[r2SCAN on r2SCAN+rVV10 geometries] bare Ge(100), with buckled dimers (p(2×2)), N atom (in C6H18N3Ti; bonded to 2 C and Ti, and to Ge of the surface) of the adsorbed product of the step Ti(NMe2)4 → Ti(NMe2)3* + NMe2*, coverage 0.78 per nm² (remark: the product may have lower forms): Bader effective charge of nitrogen in the ground state = -1.29 e, atoms-in-molecules (AIM) charge on N with the core vacancy present and its charge counted = -1.23 e, Bader electron gain ΔN of the adsorbate in response to core ionization (overestimates the transferred charge) = 0.37